| crystal | space group | method | remark | magnetic moment per atom [μ_B/atom] |
|---|---|---|---|---|
| AgAuTeS$_{3}$ | P2$_{1}$/m, #11 | r²SCAN | - | 0.00 |
| HoNi2Al5 | Immm | revTPSS | 4f moments left out | 0.00 |
| SrBe(PO$_{4}$)F | P2$_{1}$/c, #14 | r2SCAN+rVV10 | - | 0.00 |
| Zr$_{8}$N$_{5}$ | R-3m, #166 | r²SCAN | - | 0.00 |
| PdIn$_{31}$Sn$_{16}$Se$_{16}$ | P2, #3 | r2SCAN+rVV10 | - | 0.00 |
| Sr6ScAl(BO3)6 | R-3 | r²SCAN | - | 0.00 |
| Co2AlGe2 | P-3m1 | r²SCAN | - | 0.00 |
| Na2CdSiO4 | Pc | r²SCAN | - | 0.00 |
| Ag8Cd15Ga8SnS32 | P1 | HSEsol | - | 0.00 |
| Cu$_{2}$SnTe$_{3}$ | Imm2, #44 | r²SCAN | - | 0.00 |
| Mo$_{2}$NiP | I-42m, #121 | r²SCAN | - | 0.00 |
| In2HfF6 | P-3m1 | r²SCAN | - | 0.00 |
| Ti2AlN | P63/mmc | OFR2 | - | 0.00 |
| Ta5Re3 | P4/mmm | r2SCAN+rVV10 | - | 0.00 |
| Li2PdGe | F-43m | r2SCAN+rVV10 | - | 0.00 |
| TiV$_{2}$O$_{6}$ | Cm, #8 | r2SCAN+U+rVV10 | - | 0.00 |